Simulation summary

zinc blende ZnS in No. 216, N–vacancy pair moving on the S sublattice, path: the lowest for long-range travel, charge +1 | PBEsol (remark: not checked against measurements) | migration barrier Em: 2.69 eV | activation volume for migration (positive when the barrier increases with pressure): -6.7 Å3 | rate of change of the diffusion barrier with equibiaxial tensile strain in the (001) plane, lowest value over orientations: -113 meV/% | rate of change of the diffusion barrier with equibiaxial tensile strain in the (001) plane, highest value over orientations: 177 meV/% | (∂Em/∂ε)_min over orientations, uniaxial stress along [110], tension positive: -58 meV/% | maximum strain derivative of the migration barrier over orientations, uniaxial stress along [110] (tensile strain positive): 108 meV/%
Mo2C in Pbcn, Pt migration by the vacancy mechanism, on Mo's site, paired with a vacancy of Mo, axes a < c < b | optB86b-vdW on r²SCAN geometries (remark: not checked against measurements; activation energies built on it missed their lab check) | Em along [001]: 2.77 eV | upper estimate of the hopping barrier for two-dimensional migration within the (010) plane: 2.78 eV | upper-bound activation energy for migration in three dimensions: 2.88 eV | energy of the highest solute–vacancy exchange transition state above the lowest-energy solute–vacancy pair: 2.14 eV